Simulation summary

Compound, Space group, Case, Theory, Result
Sn4Ni3Co3TeS3, Cm, -1.6% uniaxial strain parallel to [010], PBEsol, longest Sn bond length in the first coordination shell 3.299 Å; avg. transverse strain εT 0.465 %
MnP-type SnPd, -, under biaxial strain of +1% in the (010) plane, PBEsol, longest Sn bond length in the first coordination shell 2.807 Å; out-of-plane strain ε⊥ for the (010) orientation -1.584 %
SnGeSiN4, Pm, under biaxial strain of +1.5% in the (100) plane, PBE, longest Sn bond length in the first coordination shell 2.116 Å; out-of-plane strain ε⊥ for the (100) orientation -1.353 %
SnSiGe2, Cm, -1% uniaxial strain parallel to [100], LDA, longest Sn bond length in the first coordination shell 2.612 Å; avg. transverse strain εT 0.218 %
Ge9Sn2Si, Cm, +0.75% uniaxial strain parallel to [001], LDA, longest Sn bond length in the first coordination shell 2.603 Å; avg. transverse strain εT -0.176 %
SnGe2O6, C2/c, +0.5% biaxial strain in the (001) plane, PBEsol, longest Sn bond length in the first coordination shell 2.151 Å; out-of-plane strain ε⊥ for the (001) orientation -0.250 %
Ni3Cu3Sn2 intermetallic, Amm2, under biaxial strain of -3% in the (001) plane, PBE, longest Sn bond length in the first coordination shell 2.812 Å; out-of-plane strain ε⊥ for the (001) orientation 3.838 %
Sn3SiGe4, Cm, -0.5% biaxial strain in the (001) plane, PBE, longest Sn bond length in the first coordination shell 2.802 Å; out-of-plane strain ε⊥ for the (001) orientation 0.339 %
Sn4S5Se3, Cm, -3% uniaxial strain parallel to [010], PBE+D3(BJ), longest Sn bond length in the first coordination shell 2.716 Å; avg. transverse strain εT 0.845 %
strontium tin zirconium oxide Sr2SnZrO6, Pmm2, 12 GPa, PBEsol, longest Sn bond length in the first coordination shell 2.017 Å; relative volume variation -6.345 %
silver tin phosphide Ag3SnP7, P21/m, under biaxial strain of +3% in the (001) plane, r²SCAN, longest Sn bond length in the first coordination shell 2.893 Å; out-of-plane strain ε⊥ for the (001) orientation -1.227 %
SnSi3O8, C2/m, +2% uniaxial strain parallel to [010], PBE, longest Sn bond length in the first coordination shell 2.058 Å; avg. transverse strain εT -0.661 %